Computed values

We ran r2SCAN on Al2TeSe (space group P4/mmm) and found that its formation energy from the elements is 0.14 eV atom⁻¹.
We ran PBEsol on Pb3SnSTe3 (space group P4/mmm, No. 123) (ε_biax = +0.5% in the (001) plane) and found that its strain energy is 0.628 meV/atom and its average in-plane normal stress (+ tensile, − compressive) is 0.667 GPa.
We ran HSE06@PBE on a free-standing 2D crystal of ordered In0.375Ga0.625Se (-1% equibiaxial in-plane strain) (remark: doubtful) and found that its ionisation energy is 6.22 eV.
We ran rSCAN on Al4P3As (space group I-42m) (+0.5% biaxial strain in the (001) plane) and found that its me* is 0.31 m0.
We ran HSE06@PBE on ordered In0.25Ga0.25Al0.5N (space group P-6m2, No. 187) (P = 6 GPa) and found that its calculated minimum vertical band gap is 3.135 eV.
We ran PET-OMat-S (machine-learned potential) on Ir3PtNiSi5 (space group P4mm) and found that its atomic volume is 13.3 Å3/atom.
When Cs2Rb4Fe2O5 (space group C2/m) is calculated with r2SCAN, the total magnetic moment per atom is 0.00 μB/atom.
When W2MoO9 (space group Cmmm, No. 65) (ε_biax = -2% in the (001) plane) is calculated with PBEsol (remark: doubtful: the gap is so narrow that the bands may be inverted), the hole conductivity effective mass (directional harmonic mean) is 1.844 m0.